Task: estimate the DFT (PBEsol) result for W₃Ti₂ (I4/mmm, No. 139).
Answer: ρλ product along [001] 12.11 10⁻¹⁶ Ω m²

Q: What does DFT (PBE) give for hcp calcium (P6₃/mmc, No. 194) (unrelaxed symmetry: Cmcm)?
A: The ρλ product along [001] is 13.82 10⁻¹⁶ Ω m².

Task: estimate the PBE+D3(BJ) result for ZrSeTe (P3m1, No. 156) (fixed PtSeTe cell).
Answer: ρλ product along [001] 56.81 10⁻¹⁶ Ω m²

Q: What does DFT (PBE) give for rutile ruthenium dioxide (at a pressure of 4.5 GPa)?
A: The ρλ product along [001] is 11.58 10⁻¹⁶ Ω m².

Q: What does rev-vdW-DF2 give for hcp silver?
A: The ρλ product along [001] is 8.822 10⁻¹⁶ Ω m².

Q: What does PBE+D3(BJ) give for Pd₂Te₂SeS (P3m1, No. 156)?
A: The ρλ product along [001] is 16.59 10⁻¹⁶ Ω m².

Task: estimate the DFT (PBE) result for rhombohedral Sb (R-3m) (at 6 GPa) (remark: doubtful: the k-mesh, or the interpolation on it, may be too coarse).
Answer: ρλ product along [001] 73.83 10⁻¹⁶ Ω m² and mean Fermi speed 6.853 10⁵ m/s

Task: estimate the DFT (PBEsol) result for Ni₂SnBi (P6̄m2, No. 187) (fixed Cu₂SnBi cell).
Answer: ρλ product along [001] 17.92 10⁻¹⁶ Ω m²

Task: estimate the DFT (PBEsol) result for NbMo₂CN₂ (P6̄m2, No. 187).
Answer: ρλ product along [001] 16.42 10⁻¹⁶ Ω m²

Q: What does DFT (PBEsol) give for YNi₂Si₂ (I4/mmm, No. 139) (fixed YPd₂Si₂ cell)?
A: The ρλ product along [001] is 10.57 10⁻¹⁶ Ω m².

Task: estimate the DFT (PBEsol) result for Ta₂VCN₂ (P3m1, No. 156) (fixed Ta₂NbCN₂ cell) (remark: doubtful).
Answer: ρλ product along [001] 133.6 10⁻¹⁶ Ω m²

Q: What does rev-vdW-DF2 give for palladium ditelluride (P3̄m1, No. 164) (remark: doubtful)?
A: The ρλ product along [001] is 15.00 10⁻¹⁶ Ω m².